DD-RSH-CAM gives B on Se's site in MgZn7Se8 (F-43m) (an ordered alloy, on the 16e site with 4 Zn neighbours at a mean 2.47 Å) a r_min(B–Zn), charge state q = -2 of 2.05 Å and a B dopant offset from the lattice site at q = -2 of 0.04 Å.
PBEsol ΔSCF on r2SCAN+rVV10 geometries gives a surface Si atom (bonded to 4 Ni and Si, and to C of the adsorbate; level with the adsorbate-free surface's top heavy atom) beside intact adsorbed RuCp2 on bare, unpassivated NiSi(010) (space group No. 62, Pnma setting, b shortest) (coverage 0.89 per nm²) (remark: its lab check passed, but had no case like this; the thin slab distorts; the surface is metastable, as it has a lower form; partly dissociated, with a bond stretched by over 18%) a Si 2p3/2 core-level binding energy relative to E_F (calibrated against one experimental peak) of 99.67 eV and a Si 2p3/2 chemical shift referenced to the substrate's own Si 2p3/2 line of -0.10 eV.
HSE06 ΔSCF on r2SCAN+rVV10 geometries gives a Cl atom (in Cl3Ti; bonded to Ti, and to 2 Hf of the surface) of the adsorbed product of the step TiCl3* → TiCl2* + Cl* (earlier: TiCl4 dissociates at its bond to Cl) on clean (-111)-oriented monoclinic HfO2 surface (coverage 0.76 per nm²) (remark: not checked against measurements; the product may have lower forms) a ΔBE(Cl 2p3/2) vs. Cl bonded to Ti in TiCl4(g) of -2.26 eV.
LAK on r2SCAN geometries gives a Ga atom (bonded to 4 O; 3.51 Å from the defect) at an O vacancy holding one H (charge -1; as H on metal; the missing O was bonded to 2 In and 2 Ga; nearest metals Ga at 1.8 Å, In at 2.4 Å, Ga at 2.5 Å, In at 3.1 Å and In at 3.3 Å) in amorphous mixed oxide of indium, gallium and zinc in the atomic proportions 2:3:1 (remark: such values missed their lab check; a learned potential made the glass; it may ionize in a larger cell; metals trap two of the electrons, and in HSE06 such forms are almost never as stable as charge +1) a ⁷¹Ga quadrupolar coupling constant C_Q of -22.3 MHz.
r2SCAN+rVV10 gives the band of the O-H stretch of weakly hydrogen-bonded OH bonded to Ga (one mode per cell) at the reacting site after the step H2O(g) → OH* + H* (at two bonded surface atoms (bare Ga and bare N)) on bare (10-10) face of GaN (1.3 nm² cell) (remark: the product may have lower forms) a harmonic frequency of 3751 cm⁻¹ and a ν̃_harm with H replaced by ²H of 2731 cm⁻¹.
binary-encounter-Bethe (BEB) theory on Hartree-Fock orbitals with an ωB97M-V threshold predicts that gaseous AlCl2(OMe) (name: dichloro(methoxo)aluminium) (remark: this method missed its lab check) has a maximum total ionisation cross section by electron impact of 12.5 Å².
ωB97M-V/SMD//B3LYP-D4 predicts that aqueous F⁻ attack on the Si-H bond of Si(SiH3)(OH)2-H, a cluster model of silicon, in the presence of NH4⁺ (3 further explicit waters, etchant at 1 mol/L, its parts already together, associative path) (remark: this method missed its lab check) has an activation free energy at 25 °C (largest rise from the reactants or any earlier minimum) of 64.1 kJ mol⁻¹ and a log10 of the reaction rate per bond in 1/s from the Eyring equation at 25 °C with the preassociated etchant complex at 1 M of 1.6.
HSE06 on r2SCAN geometries predicts that an O atom (bonded to 4 Ga; 3.48 Å from the defect) at interstitial H (charge +1; as a hydroxyl; nearest metals Ga at 2.5 Å, Ga at 2.5 Å, Ga at 2.8 Å, Ga at 2.8 Å and In at 3.0 Å) in amorphous In-Ga-Zn oxide (In:Ga:Zn = 1:4:1) (remark: such values missed their lab check; a learned potential made the glass; the sign means little, as η is near 1) has a C_Q(¹⁷O) of -3.38 MHz.